Relaxed structures from a DFT study of these cases:
- an O vacancy with added F near the interface of SiO2 on the polar faces of 4H-SiC (model 3)
- an O vacancy near the interface of SiO2 on the polar faces of 4H-SiC (model 3)

They can include metastable forms and reference structures, such as a clean host or a free molecule. Learned potentials proposed many of the starting structures, and made any amorphous part.

A periodic cell (C91FH8O61Si119, net moment 1 μB), relaxed in r2SCAN:
280
Lattice="11.0972 0 0 -0.4268 11.089 0 -0.2774 0.1456 26.3739" pbc="T T T"
C 4.12 4.508 0.594
C 3.271 7.496 0.573
C 0.037 0.065 0.737
C 8.031 0.8 0.659
C 5.029 1.538 0.689
C 1.958 2.197 0.742
C 10.129 3.025 0.718
C 7.133 3.776 0.665
C 1.152 5.234 0.734
C 6.311 6.721 0.748
C 5.506 9.657 0.662
C 9.296 5.98 0.78
C 0.332 8.186 0.781
C 8.509 8.992 0.809
C 2.414 10.423 0.83
Si 3.715 2.765 1.225
Si 9.771 1.276 1.263
Si 6.738 2.039 1.299
Si 0.725 3.511 1.326
Si 8.848 4.255 1.308
Si 5.848 4.993 1.292
Si 2.865 5.752 1.253
Si 8.028 7.216 1.334
Si 5.01 7.953 1.286
Si 4.188 10.897 1.27
Si -0.106 6.47 1.357
Si 2.029 8.67 1.361
Si 10.228 9.459 1.396
Si 7.173 10.196 1.355
Si 1.624 0.557 1.609
C 9.732 1.29 3.191
C 6.73 2.035 3.19
C 3.724 2.774 3.157
C 0.749 3.512 3.221
C 8.857 4.25 3.206
C 5.861 4.993 3.184
C 2.886 5.744 3.168
C -0.096 6.473 3.242
C 8.019 7.23 3.221
C 5.011 7.955 3.186
C 7.168 10.177 3.23
C 4.171 10.902 3.188
C 2.041 8.68 3.25
C 10.178 9.44 3.275
C 1.616 0.558 3.4
Si 6.303 0.312 3.84
Si 8.443 2.523 3.829
Si 5.44 3.269 3.811
Si 2.461 4.015 3.819
Si 7.58 5.488 3.828
Si 4.586 6.229 3.82
Si 6.726 8.447 3.838
Si 3.745 9.183 3.85
Si 3.346 1.062 3.876
Si 0.314 1.807 3.899
Si 10.568 4.75 3.852
Si 1.613 6.959 3.862
Si 9.729 7.711 3.871
Si 0.769 9.901 3.937
Si 8.882 10.668 3.865
C 6.306 0.309 5.736
C 8.444 2.527 5.731
C 5.449 3.27 5.714
C 2.467 4.015 5.727
C 10.579 4.755 5.75
C 7.587 5.49 5.727
C 4.593 6.232 5.72
C 6.729 8.445 5.734
C 3.745 9.189 5.747
C 3.333 1.06 5.765
C 0.326 1.803 5.782
C 1.617 6.968 5.757
C 9.727 7.712 5.765
C 0.765 9.919 5.812
C 8.875 10.665 5.761
Si 6.731 2.036 6.347
Si 5.874 4.999 6.34
Si 1.616 0.569 6.405
Si 9.72 1.301 6.385
Si 3.747 2.788 6.364
Si 0.764 3.529 6.383
Si 8.873 4.257 6.355
Si 2.893 5.737 6.368
Si -0.088 6.481 6.385
Si 8.015 7.217 6.362
Si 5.021 7.952 6.361
Si 2.046 8.688 6.403
Si 10.15 9.434 6.411
Si 7.163 10.166 6.368
Si 4.175 10.909 6.378
C 6.734 2.033 8.232
C 3.742 2.787 8.248
C 8.885 4.262 8.242
C 5.875 5.002 8.226
C 8.024 7.221 8.246
C 5.021 7.952 8.247
C 1.611 0.573 8.304
C 9.728 1.299 8.268
C 0.771 3.528 8.277
C 2.89 5.742 8.261
C -0.081 6.492 8.279
C 2.041 8.698 8.293
C 10.153 9.441 8.306
C 7.167 10.161 8.259
C 4.166 10.908 8.262
Si 7.167 3.769 8.833
Si 10.997 0.078 8.949
Si 8.024 0.802 8.876
Si 5.016 1.551 8.867
Si 2.049 2.299 8.926
Si 10.162 3.018 8.89
Si 4.166 4.507 8.876
Si 1.188 5.253 8.914
Si 9.307 5.997 8.881
Si 6.317 6.731 8.86
Si 3.316 7.464 8.906
Si 0.337 8.216 8.945
Si 8.452 8.933 8.921
Si 5.452 9.677 8.879
Si 2.46 10.422 8.927
C 5.011 1.55 10.749
C 7.175 3.771 10.696
C 6.327 6.738 10.738
C 8.028 0.794 10.756
C 2.058 2.308 10.845
C 10.164 3.009 10.789
C 4.161 4.511 10.763
C 1.185 5.254 10.821
C 9.323 6.002 10.765
C 3.309 7.469 10.805
C 8.462 8.925 10.834
C 5.448 9.674 10.761
C 2.449 10.431 10.83
C -0.106 0.09 10.871
C 0.341 8.23 10.865
Si 6.736 2.04 11.289
Si 8.887 4.269 11.321
Si 5.888 5.007 11.296
Si 0.763 3.527 11.442
Si 2.894 5.745 11.434
Si 8.03 7.181 11.437
Si 5.032 7.945 11.379
Si 7.159 10.158 11.385
Si 4.172 10.91 11.392
Si 1.604 0.592 11.489
Si 9.69 1.316 11.492
Si 3.786 2.798 11.452
Si -0.082 6.499 11.459
Si 2.053 8.712 11.497
Si 10.153 9.457 11.528
C 6.729 2.018 13.099
C 8.913 4.276 13.138
C 5.876 5.014 13.11
C 7.134 10.132 13.25
C 2.899 5.745 13.345
C 5.036 7.914 13.251
C 4.184 10.904 13.27
C 1.611 0.624 13.386
C 3.827 2.805 13.411
C 0.692 3.531 13.379
C -0.062 6.514 13.362
C 8.033 7.138 13.367
C 2.079 8.723 13.443
C 9.633 1.332 13.463
C 10.155 9.486 13.492
Si 6.314 0.351 13.766
Si 4.653 6.174 13.836
Si 6.74 8.379 13.846
Si 3.374 1.06 13.937
Si 8.284 2.684 13.886
Si 5.666 3.332 13.881
Si 10.515 4.809 13.902
Si 7.547 5.297 13.885
Si 2.495 4.021 13.954
Si 1.641 6.986 14.039
Si 9.723 7.707 14.022
Si 3.848 9.177 13.962
Si 8.753 10.667 14.022
Si 0.262 1.821 14.103
Si 0.82 10.003 14.076
C 7.162 3.767 15.115
O 6.381 0.557 15.381
O 4.842 5.938 15.448
O 2.008 3.911 15.483
O 10.171 4.94 15.498
H 9.713 7.673 15.502
O 6.672 8.256 15.469
O 3.475 0.88 15.555
O 4.187 9.124 15.597
O 8.334 10.61 15.624
O 1.665 7.042 15.692
O 1.056 10.231 15.713
H 7.157 3.762 16.2
Si 5.507 8.726 16.496
Si 7.021 11.094 16.461
Si 2.421 0.2 16.571
Si 0.123 1.838 16.562
F 10.332 0.652 17.124
Si 10.458 4.732 17.068
Si 4.722 6.008 17.054
O 1.56 1.43 17.183
Si 1.812 6.52 17.227
O 10.566 3.138 17.284
O 6.22 9.943 17.293
O 7.77 1.224 17.45
O 3.206 5.776 17.477
O 5.192 7.5 17.5
O 0.7 5.436 17.578
O 5.547 4.834 17.78
O 2.752 10.603 17.806
O 9.338 5.486 17.979
O 1.736 7.676 18.364
Si 7.556 1.655 18.968
O 7.027 3.177 19.077
Si 5.697 4.088 19.209
Si 9.602 6.215 19.419
O 10.473 7.598 19.419
Si 2.576 10.51 19.409
O 4.441 3.143 19.612
O 6.489 0.664 19.698
Si 0.89 8.146 19.672
O 1.161 9.757 19.744
O 8.963 1.563 19.769
O 3.823 9.583 19.893
O 8.143 6.601 19.98
O 3.035 0.901 20.09
O 10.395 5.116 20.332
O 5.903 5.22 20.345
O 5.887 7.873 20.497
Si 3.824 2.16 20.758
Si 6.744 6.532 20.774
Si 4.766 8.916 21.026
O 1.346 7.6 21.144
Si 6.252 0.586 21.311
Si 9.031 1.661 21.375
O 5.008 1.542 21.682
O 2.899 3.034 21.749
O 9.387 3.159 21.821
Si 10.334 4.462 21.807
O 5.542 10.146 21.761
O 10.122 0.646 21.989
O 7.59 1.201 21.987
O 3.806 8.098 22.027
O 2.768 5.68 22.088
Si 2.451 7.259 22.279
O 0.67 4.116 22.445
O 7.09 6.376 22.354
Si 2.273 4.235 22.622
O 9.626 5.547 22.752
O 8.742 9.639 23.252
Si 8.244 5.995 23.409
Si 9.502 11.059 23.436
O 2.009 7.599 23.843
O -0.124 11.03 24.105
O 2.696 4.182 24.204
O 8.665 7.277 24.282
Si 8.061 8.74 24.413
O 9.033 0.836 24.458
O 7.76 4.921 24.489
O 6.454 8.622 24.519
O 5.272 4.131 24.601
O 7.143 2.438 24.653
O 4.07 6.407 24.743
O 3.961 9.115 24.669
O 5.961 11.11 24.655
Si 3.164 7.737 25.031
Si 3.908 4.824 25.096
Si 7.594 1 25.178
Si 6.754 3.884 25.186
Si 5.384 9.681 25.179
Si 0.823 0.403 25.553
O 1.363 1.978 25.695
O 8.551 9.432 25.783
O 1.747 10.56 25.778
H 4.759 1.668 25.964
H 9.886 3.195 25.993
H 0.82 5.373 26.009
H 6.054 6.864 26.027
H 9.053 6.142 26.064
H 0.053 8.344 26.057

A periodic cell (C91FH8O61Si119, net moment 1 μB), relaxed in r2SCAN:
280
Lattice="11.0972 0 0 -0.4268 11.089 0 -0.2774 0.1456 26.3739" pbc="T T T"
C 4.116 4.5 0.593
C 3.267 7.489 0.576
C 0.033 0.056 0.737
C 8.026 0.792 0.659
C 5.024 1.53 0.687
C 1.954 2.187 0.742
C 10.124 3.015 0.717
C 7.129 3.769 0.661
C 1.149 5.224 0.734
C 6.307 6.713 0.748
C 5.502 9.649 0.664
C 9.292 5.97 0.78
C 0.327 8.176 0.781
C 8.505 8.986 0.81
C 2.41 10.414 0.831
Si 3.711 2.756 1.224
Si 9.767 1.266 1.263
Si 6.733 2.032 1.296
Si 0.721 3.501 1.325
Si 8.843 4.245 1.308
Si 5.844 4.985 1.292
Si 2.86 5.743 1.254
Si 8.024 7.207 1.333
Si 5.006 7.944 1.288
Si 4.184 10.888 1.271
Si -0.11 6.459 1.356
Si 2.024 8.661 1.363
Si 10.224 9.449 1.396
Si 7.168 10.188 1.357
Si 1.62 0.547 1.61
C 9.726 1.278 3.19
C 6.724 2.024 3.188
C 3.719 2.763 3.155
C 0.743 3.5 3.219
C 8.851 4.238 3.204
C 5.855 4.982 3.183
C 2.881 5.732 3.168
C -0.101 6.461 3.241
C 8.013 7.218 3.219
C 5.006 7.943 3.186
C 7.162 10.165 3.23
C 4.166 10.89 3.188
C 2.036 8.668 3.251
C 10.174 9.428 3.274
C 1.611 0.545 3.401
Si 6.298 0.3 3.839
Si 8.436 2.511 3.827
Si 5.434 3.257 3.811
Si 2.455 4.003 3.819
Si 7.573 5.476 3.828
Si 4.581 6.217 3.821
Si 6.72 8.434 3.838
Si 3.341 1.05 3.877
Si 0.308 1.795 3.898
Si 10.562 4.737 3.851
Si 1.608 6.945 3.862
Si 9.723 7.698 3.87
Si 3.74 9.171 3.851
Si 0.765 9.888 3.937
Si 8.876 10.655 3.864
C 6.3 0.295 5.734
C 8.436 2.512 5.729
C 5.442 3.256 5.714
C 2.461 4 5.726
C 10.572 4.739 5.747
C 7.577 5.475 5.726
C 4.586 6.217 5.721
C 6.721 8.43 5.734
C 3.74 9.174 5.748
C 3.328 1.046 5.765
C 0.32 1.788 5.78
C 1.611 6.951 5.756
C 9.72 7.696 5.762
C 0.761 9.902 5.811
C 8.868 10.649 5.758
Si 6.724 2.022 6.347
Si 5.865 4.984 6.343
Si 1.61 0.554 6.402
Si 9.712 1.286 6.381
Si 3.741 2.773 6.366
Si 0.757 3.514 6.382
Si 8.864 4.242 6.353
Si 2.887 5.72 6.369
Si -0.095 6.464 6.383
Si 8.007 7.201 6.361
Si 5.015 7.937 6.365
Si 2.042 8.67 6.403
Si 10.143 9.417 6.407
Si 7.156 10.151 6.366
Si 4.172 10.895 6.378
C 6.723 2.017 8.232
C 8.874 4.245 8.237
C 5.864 4.984 8.231
C 8.014 7.202 8.245
C 1.607 0.555 8.299
C 9.718 1.281 8.259
C 3.735 2.771 8.251
C 0.763 3.512 8.274
C 2.885 5.722 8.262
C -0.088 6.473 8.274
C 5.013 7.934 8.254
C 2.039 8.674 8.291
C 10.146 9.422 8.298
C 7.159 10.143 8.256
C 4.165 10.892 8.261
Si 7.156 3.752 8.835
Si 10.989 0.06 8.933
Si 8.014 0.784 8.87
Si 5.006 1.535 8.874
Si 2.041 2.283 8.924
Si 10.15 3.002 8.882
Si 4.155 4.487 8.888
Si 1.183 5.236 8.913
Si 9.3 5.979 8.876
Si 6.309 6.711 8.865
Si 3.31 7.436 8.916
Si 0.332 8.197 8.937
Si 8.443 8.915 8.915
Si 5.447 9.658 8.884
Si 2.461 10.401 8.915
C 8.013 0.774 10.749
C 7.16 3.753 10.698
C 6.318 6.713 10.745
C -0.113 0.068 10.849
C 4.997 1.534 10.762
C 2.045 2.29 10.839
C 10.153 2.993 10.768
C 4.147 4.486 10.784
C 1.178 5.238 10.816
C 9.317 5.983 10.76
C 3.304 7.429 10.825
C 8.454 8.904 10.827
C 5.447 9.651 10.771
C 2.46 10.405 10.809
C 0.339 8.213 10.852
Si 6.726 2.022 11.292
Si 8.877 4.247 11.309
Si 5.875 4.985 11.31
Si 1.608 0.559 11.445
Si 0.74 3.513 11.438
Si -0.085 6.483 11.448
Si 8.024 7.159 11.433
Si 5.026 7.919 11.391
Si 7.16 10.14 11.391
Si 4.174 10.89 11.397
Si 9.682 1.3 11.46
Si 3.763 2.777 11.477
Si 2.875 5.701 11.476
Si 2.056 8.691 11.48
Si 10.146 9.437 11.504
C 6.721 2.003 13.104
C 8.901 4.257 13.126
C 5.857 4.99 13.127
C 1.626 0.57 13.324
C 0.713 3.535 13.34
C 5.034 7.887 13.267
C 7.149 10.117 13.267
C 4.198 10.884 13.285
C 9.626 1.314 13.423
C 2.871 5.681 13.439
C -0.062 6.501 13.352
C 8.029 7.114 13.362
C 2.09 8.709 13.41
C 3.793 2.78 13.466
C 10.149 9.462 13.454
Si 6.331 0.337 13.779
Si 6.746 8.359 13.845
Si 3.366 1.018 13.932
Si 0.284 1.792 13.916
Si 8.283 2.666 13.878
Si 5.65 3.306 13.9
Si 10.502 4.789 13.87
Si 7.538 5.273 13.884
Si 4.637 6.147 13.868
Si 1.642 6.992 14.023
Si 9.718 7.69 14.004
Si 3.858 9.16 13.969
Si 0.803 9.961 14.023
Si 8.784 10.66 14.015
Si 2.4 3.928 14.065
C 7.165 3.744 15.118
O 6.455 0.555 15.396
O 10.122 4.984 15.467
O 4.862 5.952 15.481
H 9.716 7.683 15.485
O 6.712 8.269 15.471
O 3.393 0.817 15.557
O 4.221 9.132 15.608
O 2.104 3.682 15.702
O 1.699 7.17 15.666
O 0.988 10.13 15.667
O 8.468 10.669 15.653
H 7.169 3.744 16.204
Si 2.279 0.137 16.515
Si 5.557 8.75 16.499
Si 7.115 11.104 16.464
O 1.312 1.344 16.978
Si 1.371 2.947 16.982
Si 10.446 4.897 17.038
Si 4.715 6.063 17.079
Si 1.822 6.738 17.221
O -0.178 3.365 17.254
O 6.298 9.958 17.291
O 7.918 1.208 17.467
O 0.624 5.738 17.509
O 3.179 5.937 17.487
O 5.245 7.537 17.518
O 5.487 4.861 17.809
O 2.574 10.628 17.815
O 9.294 5.531 17.986
F 2.215 3.375 18.244
O 1.743 7.859 18.384
Si 7.611 1.69 18.957
O 7.072 3.213 18.99
Si 5.736 4.1 19.211
Si 9.587 6.264 19.429
O 10.469 7.64 19.426
Si 2.524 10.554 19.427
O 6.52 0.722 19.681
O 4.526 3.133 19.657
Si 0.87 8.211 19.717
O 8.999 1.616 19.788
O 3.808 9.644 19.863
O 1.126 9.818 19.865
O 8.141 6.678 19.994
O 3.018 0.954 20.076
O 10.371 5.143 20.32
O 5.97 5.211 20.359
O 5.831 7.864 20.476
Si 3.838 2.177 20.772
Si 6.741 6.564 20.782
Si 4.745 8.95 20.993
O 1.326 7.591 21.155
Si 6.268 0.605 21.292
Si 9.046 1.688 21.396
O 4.995 1.508 21.694
O 5.579 10.152 21.708
O 2.92 3.065 21.754
Si 10.339 4.499 21.802
O 9.414 3.18 21.853
O 10.12 0.65 21.998
O 7.593 1.233 21.983
O 3.769 8.172 22.01
O 2.811 5.713 22.087
Si 2.452 7.284 22.282
O 0.689 4.179 22.418
O 7.086 6.431 22.364
Si 2.292 4.272 22.614
O 9.618 5.582 22.739
O 8.738 9.633 23.252
Si 8.237 6.012 23.412
Si 9.498 11.053 23.441
O 2.009 7.602 23.848
O -0.128 11.019 24.108
O 2.69 4.204 24.201
O 8.661 7.277 24.307
Si 8.055 8.741 24.418
O 9.027 0.832 24.458
O 7.752 4.914 24.466
O 6.448 8.62 24.518
O 5.267 4.128 24.598
O 7.139 2.433 24.652
O 4.075 6.411 24.747
O 3.956 9.115 24.672
O 5.956 11.106 24.653
Si 3.162 7.736 25.038
Si 3.908 4.828 25.098
Si 7.588 0.995 25.18
Si 6.75 3.881 25.18
Si 5.38 9.678 25.182
Si 0.82 0.394 25.556
O 1.361 1.968 25.694
O 8.541 9.439 25.785
O 1.744 10.549 25.779
H 4.752 1.658 25.962
H 9.882 3.184 25.992
H 0.818 5.362 26.008
H 6.05 6.857 26.026
H 9.049 6.131 26.064
H 0.05 8.334 26.057

A periodic cell (C91FH8O61Si119, charge -1), relaxed in r2SCAN:
280
Lattice="11.0972 0 0 -0.4268 11.089 0 -0.2774 0.1456 26.3739" pbc="T T T"
C 4.113 4.494 0.591
C 3.264 7.482 0.57
C 0.03 0.053 0.737
C 8.022 0.788 0.666
C 5.022 1.526 0.69
C 1.951 2.184 0.743
C 10.123 3.012 0.718
C 7.128 3.765 0.665
C 1.147 5.221 0.733
C 6.305 6.709 0.746
C 5.497 9.644 0.664
C 9.291 5.968 0.779
C 0.326 8.174 0.779
C 8.501 8.981 0.811
C 2.408 10.411 0.829
Si 3.709 2.753 1.228
Si 9.764 1.263 1.266
Si 6.731 2.029 1.303
Si 0.72 3.498 1.327
Si 8.842 4.244 1.31
Si 5.841 4.982 1.292
Si 2.859 5.739 1.254
Si 8.022 7.203 1.334
Si 5.003 7.94 1.287
Si 4.182 10.885 1.274
Si -0.111 6.457 1.357
Si 2.024 8.657 1.362
Si 10.222 9.446 1.397
Si 7.165 10.183 1.36
Si 1.618 0.544 1.61
C 9.728 1.277 3.191
C 6.726 2.024 3.191
C 3.721 2.762 3.156
C 0.746 3.5 3.219
C 8.853 4.238 3.204
C 5.857 4.982 3.182
C 2.883 5.732 3.166
C -0.099 6.461 3.24
C 8.015 7.218 3.219
C 5.007 7.942 3.185
C 2.038 8.667 3.249
C 7.163 10.164 3.231
C 4.167 10.89 3.189
C 10.175 9.427 3.273
C 1.613 0.545 3.399
Si 6.3 0.3 3.844
Si 8.439 2.511 3.832
Si 5.436 3.258 3.814
Si 2.458 4.003 3.822
Si 7.576 5.476 3.83
Si 4.583 6.217 3.824
Si 6.722 8.433 3.842
Si 3.343 1.049 3.88
Si 0.311 1.794 3.901
Si 10.565 4.738 3.855
Si 1.61 6.946 3.864
Si 9.725 7.698 3.873
Si 3.742 9.17 3.854
Si 0.766 9.888 3.939
Si 8.878 10.654 3.868
C 6.305 0.297 5.736
C 8.443 2.515 5.729
C 5.448 3.259 5.712
C 2.468 4.003 5.724
C 10.578 4.743 5.747
C 7.584 5.478 5.725
C 4.593 6.22 5.72
C 6.728 8.432 5.734
C 3.744 9.176 5.748
C 3.333 1.048 5.764
C 0.326 1.79 5.779
C 1.616 6.954 5.755
C 9.725 7.698 5.763
C 0.765 9.905 5.81
C 8.874 10.65 5.759
Si 5.873 4.988 6.348
Si 1.617 0.556 6.408
Si 9.72 1.288 6.386
Si 6.73 2.026 6.351
Si 3.748 2.776 6.369
Si 0.765 3.517 6.386
Si 8.871 4.247 6.357
Si 2.894 5.725 6.375
Si -0.089 6.468 6.39
Si 8.014 7.204 6.368
Si 5.021 7.941 6.369
Si 2.045 8.674 6.409
Si 10.149 9.418 6.415
Si 7.162 10.153 6.372
Si 4.176 10.897 6.384
C 6.733 2.024 8.23
C 3.746 2.776 8.245
C 8.884 4.252 8.235
C 5.876 4.991 8.229
C 8.025 7.208 8.248
C 1.616 0.558 8.298
C 9.729 1.286 8.258
C 0.774 3.518 8.269
C 2.895 5.731 8.26
C -0.08 6.479 8.276
C 5.024 7.943 8.252
C 2.042 8.682 8.293
C 10.156 9.423 8.304
C 7.168 10.148 8.258
C 4.171 10.896 8.262
Si 7.169 3.759 8.842
Si 11.001 0.062 8.941
Si 8.023 0.79 8.87
Si 5.016 1.54 8.879
Si 2.054 2.288 8.926
Si 10.161 3.01 8.884
Si 4.167 4.494 8.889
Si 1.192 5.243 8.919
Si 9.311 5.983 8.887
Si 6.319 6.718 8.87
Si 3.32 7.452 8.918
Si 8.453 8.921 8.927
Si 5.455 9.668 8.893
Si 2.468 10.405 8.929
Si 0.341 8.198 8.958
C 8.025 0.782 10.74
C 7.18 3.762 10.703
C 6.33 6.726 10.743
C -0.1 0.07 10.849
C 5.012 1.539 10.755
C 2.064 2.293 10.825
C 10.17 3.003 10.759
C 4.164 4.498 10.769
C 1.194 5.249 10.809
C 9.33 5.989 10.768
C 3.318 7.459 10.808
C 8.465 8.914 10.836
C 5.455 9.67 10.777
C 2.465 10.409 10.825
C 0.348 8.21 10.88
Si 6.737 2.03 11.295
Si 8.901 4.254 11.33
Si 5.888 4.994 11.312
Si 9.69 1.308 11.444
Si 0.769 3.523 11.437
Si 8.036 7.165 11.443
Si 5.038 7.936 11.394
Si 7.17 10.154 11.398
Si 4.177 10.906 11.421
Si 1.623 0.569 11.453
Si 3.781 2.787 11.481
Si 2.899 5.733 11.457
Si -0.073 6.471 11.485
Si 2.065 8.694 11.518
Si 10.159 9.442 11.531
C 6.738 2.009 13.102
C 5.879 5.003 13.124
C 8.936 4.267 13.15
C 1.621 0.594 13.332
C 0.764 3.526 13.308
C 2.911 5.742 13.34
C 5.055 7.913 13.261
C 7.157 10.139 13.268
C 4.183 10.906 13.314
C 9.652 1.327 13.377
C 3.823 2.797 13.421
C -0.054 6.47 13.399
C 8.043 7.123 13.361
C 2.089 8.711 13.469
C 10.16 9.467 13.491
Si 6.324 0.351 13.784
Si 0.3 1.826 13.837
Si 4.646 6.168 13.847
Si 6.763 8.377 13.841
Si 8.3 2.674 13.872
Si 5.651 3.314 13.889
Si 10.568 4.726 13.937
Si 7.556 5.276 13.887
Si 3.351 1.078 13.966
Si 9.732 7.677 14.028
Si 3.867 9.169 13.99
Si 8.791 10.689 14.015
Si 2.479 4.02 14.085
Si 1.662 6.952 14.059
Si 0.816 9.992 14.078
C 7.172 3.743 15.114
O 6.417 0.565 15.402
F 0.17 1.826 15.436
O 4.873 6.011 15.462
H 9.703 7.638 15.509
O 6.755 8.3 15.465
O 3.307 0.937 15.596
O 2.344 4.11 15.628
O 10.284 4.673 15.56
O 4.255 9.124 15.618
O 8.447 10.76 15.65
O 1.661 7.033 15.71
O 0.981 10.238 15.715
H 7.173 3.74 16.199
Si 5.591 8.74 16.505
Si 7.083 11.139 16.474
Si 2.301 0.2 16.63
Si 4.756 6.049 17.063
Si 10.549 4.578 17.156
Si 1.821 6.469 17.227
O 6.314 9.962 17.298
O 1.421 1.254 17.482
O 7.787 1.258 17.498
O 5.331 7.512 17.515
O 0.782 5.332 17.628
O 3.276 5.939 17.607
O 10.559 3.057 17.683
Si -0.201 1.429 17.765
O 5.544 4.833 17.774
O 2.747 10.535 17.774
O 9.408 5.472 17.949
O 1.616 7.664 18.33
Si 7.503 1.678 19.009
O 6.954 3.186 19.122
Si 5.626 4.101 19.208
Si 9.581 6.17 19.405
Si 2.557 10.468 19.375
O 10.412 7.575 19.493
O 4.375 3.144 19.607
O 6.459 0.655 19.726
Si 0.842 8.123 19.666
O 1.139 9.734 19.748
O 8.882 1.635 19.857
O 8.092 6.515 19.931
O 3.802 9.542 19.884
O 3.03 0.858 20.076
O 10.344 5.066 20.351
O 5.809 5.231 20.356
O 5.901 7.884 20.516
Si 3.778 2.139 20.741
Si 6.716 6.509 20.757
Si 4.743 8.895 21.024
O 1.331 7.58 21.138
Si 6.2 0.578 21.335
Si 8.957 1.689 21.457
O 4.964 1.55 21.686
O 2.839 2.995 21.74
Si 10.3 4.457 21.84
O 5.48 10.141 21.78
O 9.315 3.178 21.938
O 10.077 0.67 22.015
O 3.798 8.055 22.023
O 7.527 1.181 22.051
O 2.734 5.649 22.091
O 7.091 6.348 22.336
Si 2.431 7.233 22.268
O 0.636 4.087 22.47
Si 2.242 4.204 22.622
O 9.641 5.581 22.777
O 8.732 9.63 23.255
Si 8.235 5.99 23.407
Si 9.487 11.052 23.447
O 1.997 7.58 23.838
O -0.134 11.021 24.105
O 2.691 4.154 24.201
O 8.628 7.27 24.295
Si 8.04 8.737 24.414
O 9.021 0.818 24.48
O 7.756 4.906 24.481
O 6.434 8.624 24.512
O 5.267 4.12 24.601
O 7.139 2.428 24.66
O 4.057 6.389 24.739
O 3.944 9.103 24.669
O 5.939 11.108 24.665
Si 3.151 7.72 25.024
Si 3.898 4.806 25.091
Si 7.579 0.988 25.189
Si 6.749 3.876 25.186
Si 5.365 9.675 25.181
Si 0.815 0.392 25.555
O 1.356 1.966 25.695
O 8.534 9.426 25.784
O 1.741 10.549 25.777
H 4.754 1.656 25.965
H 9.88 3.181 25.993
H 0.815 5.36 26.008
H 6.047 6.853 26.024
H 9.048 6.129 26.063
H 0.047 8.331 26.056
